First-principles data

Calculations on the reaction O-H* + hexyne → O-(hexyne·H)* (hexyne = 3-hexyne) on amorphous SiO$_{2}$ surface bearing 4.1 OH groups per nm² (in-plane cell area 1.45 nm²) with rev-vdW-DF2//r2SCAN+rVV10 (remark: r2SCAN+rVV10 missed its lab check on barriers; one patch of a glass that a learned potential made; the slab has a lower form) yield a barrier height measured from the adsorbed state of 1.46 eV and an energy of the transition state with respect to the separated reactants of 0.64 eV.
With rev-vdW-DF2//r2SCAN+rVV10, we obtain for the etch step (*Br)2(*O)2HfBr2 → the surface without it + HfBr4(g) (HfBr4 leaving; once the site has reacted with 4 HBr) on bare amorphous HfO2 (1.19 nm² cell) (remark: not checked against measurements; a lower path may exist; it's only for a move to another site; one patch of a glass that a learned potential made; the saddle may be that of another motion) a ΔE‡ from an intermediate of 0.56 eV and an E$_{a}$,reverse relative to an intermediate of 0.84 eV.